Calculated properties

With MS2, we obtain for a two-dimensional (2D) nanosheet of CoTe2 (cobalt ditelluride) an electronic density of states near the Fermi level (within about 0.2 eV) of 0.425 states/eV per atom.
Calculations on a two-dimensional (2D) nanosheet of Al2GeI2 (bilayer, parallel stacking, I over Ge) with r2SCAN+D3(BJ) yield an electronic density of states near the Fermi level (within about 0.2 eV) of 0.186 states/eV per atom.
With optB86b-vdW, we obtain for a two-dimensional (2D) nanosheet of TaS2 (tantalum disulphide) (bilayer, 180° twist, S on top of Ta) an electronic density of states near the Fermi level (within about 0.2 eV) of 0.753 states/eV per atom.
With DFT (PBE), we obtain for a sheet of HfSeTe (two layers, turned 180°, Te over Te) an electronic density of states near the Fermi level (within about 0.2 eV) of 0.221 states/eV per atom.
Calculations on a two-dimensional (2D) nanosheet of VS2 (vanadium(IV) sulfide) (bilayer, parallel stacking, S over V) with DFT (LDA) yield an electronic density of states near the Fermi level (within about 0.2 eV) of 0.723 states/eV per atom.
With PBE+D3(BJ), we obtain for a sheet of ZrSeTe (two layers, parallel, Se over Se) an electronic density of states near the Fermi level (within about 0.2 eV) of 0.254 states/eV per atom and a binding energy per unit area between the two layers of 0.470 J/m2.
Calculations on a two-dimensional (2D) nanosheet of HfSTe (bilayer, one layer rotated by 180°, Te directly above Te) with DFT (LDA) yield an electronic density of states near the Fermi level (within about 0.2 eV) of 0.267 states/eV per atom and a binding energy per unit area between the two layers of 0.197 J/m2.
With SCAN, we obtain for a sheet of HfTe2 (two layers, turned 180°, Te over Hf) an electronic density of states near the Fermi level (within about 0.2 eV) of 0.244 states/eV per atom.
With PBE+D3(BJ), we obtain for a two-dimensional (2D) nanosheet of TaSe2 (tantalum(IV) selenide) an electronic density of states near the Fermi level (within about 0.2 eV) of 0.804 states/eV per atom.
Calculations on a two-dimensional (2D) nanosheet of SnSTe (2L, parallel orientation, Te eclipsing Te) with optB86b-vdW yield an electronic density of states near the Fermi level (within about 0.2 eV) of 0.408 states/eV per atom and a binding energy per unit area between the two layers of 0.363 J/m2.
Calculations on a two-dimensional (2D) nanosheet of GeSe2 (germanium(IV) selenide) (bilayer, 180° twist, Se above subsurface Se) with DFT (LDA) yield an electronic density of states near the Fermi level (within about 0.2 eV) of 0.288 states/eV per atom.
Calculations on a two-dimensional (2D) nanosheet of TiS2 (titanium disulphide) (bilayer, one layer rotated by 180°, S directly above S) with PBE+D3(BJ) yield an electronic density of states near the Fermi level (within about 0.2 eV) of 0.137 states/eV per atom and a binding energy per unit area between the two layers of 0.340 J/m2.
With DFT (LDA), we obtain for a two-dimensional (2D) nanosheet of VTe2 (vanadium(IV) telluride) (bilayer, 180° twist, Te on top of V) (remark: doubtful) an electronic density of states near the Fermi level (within about 0.2 eV) of 0.566 states/eV per atom and a spin polarization near the Fermi level of -10.15 %.
With PBE+D3(BJ)+SOC, we obtain for a two-dimensional (2D) nanosheet of GaCBr (bilayer, parallel stacking, Br over Ga) (remark: doubtful) an electronic density of states near the Fermi level (within about 0.2 eV) of 0.135 states/eV per atom.
With DFT (PBE), we obtain for a two-dimensional (2D) nanosheet of NbSe2 (niobium(IV) selenide) (2L, parallel orientation, Se eclipsing Se) an electronic density of states near the Fermi level (within about 0.2 eV) of 0.885 states/eV per atom.
With DFT (PBEsol), we obtain for a two-dimensional (2D) nanosheet of HgGeSe2 (bilayer, 180° twist, Se on top of Hg) an electronic density of states near the Fermi level (within about 0.2 eV) of 0.173 states/eV per atom.
With vdW-DF, we obtain for a two-dimensional (2D) nanosheet of VTeSe (bilayer, parallel stacking, Se over Te) (remark: doubtful) an electronic density of states near the Fermi level (within about 0.2 eV) of 0.251 states/eV per atom and a spin polarization near the Fermi level of -20.49 %.
Calculations on a two-dimensional (2D) nanosheet of NbS2 (niobium(IV) sulfide) with DFT (PBEsol) yield an electronic density of states near the Fermi level (within about 0.2 eV) of 0.848 states/eV per atom.
Calculations on a two-dimensional (2D) nanosheet of TiSe2 (titanium(IV) selenide) (untwisted bilayer, Se over a subsurface Se site of the other layer) with optB88-vdW yield an electronic density of states near the Fermi level (within about 0.2 eV) of 0.211 states/eV per atom and a binding energy per unit area between the two layers of 0.372 J/m2.
With rev-vdW-DF2, we obtain for a two-dimensional (2D) nanosheet of B2CTe (bilayer, one layer rotated by 180°, B directly above B) an electronic density of states near the Fermi level (within about 0.2 eV) of 0.216 states/eV per atom and a binding energy per unit area between the two layers of 0.627 J/m2.
With DFT (LDA), we obtain for a sheet of InPN2 (two layers, turned 180°, N over a hollow) an electronic density of states near the Fermi level (within about 0.2 eV) of 0.234 states/eV per atom and a binding energy per unit area between the two layers of 0.143 J/m2.
With rSCAN, we obtain for a sheet of VSSe (remark: doubtful) an electronic density of states near the Fermi level (within about 0.2 eV) of 0.835 states/eV per atom.
Calculations on a two-dimensional (2D) nanosheet of In2Te3 (indium sesquitelluride) (2L, parallel orientation, Te eclipsing Te) with PBE+D3(BJ) yield an electronic density of states near the Fermi level (within about 0.2 eV) of 0.427 states/eV per atom and a binding energy per unit area between the two layers of 0.240 J/m2.
Calculations on a two-dimensional (2D) nanosheet of CdSiSeTe2 (bilayer, 180° twist, Te on top of Si) with DFT (PBEsol) (remark: doubtful) yield an electronic density of states near the Fermi level (within about 0.2 eV) of 0.377 states/eV per atom.
Calculations on a two-dimensional (2D) nanosheet of PtSeTe (2L, parallel orientation, Te eclipsing Te) with SCAN yield an electronic density of states near the Fermi level (within about 0.2 eV) of 0.200 states/eV per atom.
With PW91, we obtain for a two-dimensional (2D) nanosheet of TaSTe (bilayer, 180° twist, S on top of Te) an electronic density of states near the Fermi level (within about 0.2 eV) of 0.767 states/eV per atom.
Calculations on a sheet of CuAl2S4 (two layers, turned 180°, S over S) with PBEsol+D3(BJ) yield an electronic density of states near the Fermi level (within about 0.2 eV) of 0.303 states/eV per atom and a binding energy per unit area between the two layers of 0.685 J/m2.
Calculations on a sheet of CoI2 (two layers, parallel, I over I) with DFT (LDA) yield an electronic density of states near the Fermi level (within about 0.2 eV) of 0.875 states/eV per atom, a spin polarization near the Fermi level of 90.91 % and a maximum local spin moment of 0.844 μB.
With DFT (PBEsol), we obtain for a two-dimensional (2D) nanosheet of FeBr2 (iron dibromide) (2L, parallel orientation, Br eclipsing Br) an electronic density of states near the Fermi level (within about 0.2 eV) of 0.898 states/eV per atom, a spin polarization near the Fermi level of -100 % and a maximum local spin moment of 3.487 μB.
Calculations on a sheet of NbSSe (two layers, parallel, Se over Nb) with DFT (LDA) yield an electronic density of states near the Fermi level (within about 0.2 eV) of 0.874 states/eV per atom.
With r2SCAN+D3(BJ), we obtain for a sheet of GaSb (two layers, parallel, Sb over Ga) an electronic density of states near the Fermi level (within about 0.2 eV) of 0.386 states/eV per atom and a binding energy per unit area between the two layers of 0.413 J/m2.
With LDA (VWN), we obtain for a two-dimensional (2D) nanosheet of IrO2 (iridium(IV) oxide) (untwisted bilayer, O over a subsurface O site of the other layer) an electronic density of states near the Fermi level (within about 0.2 eV) of 0.856 states/eV per atom.